Calculated properties

| crystal | symmetry | method | principal component of the electric field gradient at the magnesium site [×10²¹ V/m²] | asymmetry parameter of the electric field gradient at Mg | Mg NQCC (absolute value) [MHz] | frequency of the uppermost Mg NQR line [MHz] | principal component of the electric field gradient at the iron site [×10²¹ V/m²] | asymmetry parameter of the electric field gradient at Fe |
|---|---|---|---|---|---|---|---|---|
| Fe2MgP2 | I4/mmm, no. 139 | r²SCAN | -0.91 | 0.10 | 4.37 | 1.31 | -1.41 | 0.25 |